{"compound": "orthorhombic PbGe₁₀C₃", "space_group": "Imm2, No. 44", "method": "r2SCAN", "formation energy per atom [eV/atom]": 0.7}
{"compound": "triclinic PbSnBe₂PAs₃", "space_group": "P1, No. 1", "method": "PET-OMat-S (machine-learned potential)", "formation energy per atom [eV/atom]": -0.1}
{"compound": "monoclinic Y₃Li₂SrS₆", "space_group": "C2/m, No. 12", "method": "PET-OMat-S (machine-learned potential)", "formation energy per atom [eV/atom]": -1.9}
{"compound": "tetragonal GaBSi₄As₂", "space_group": "I4̄, No. 82", "method": "r2SCAN", "formation energy per atom [eV/atom]": 0.0}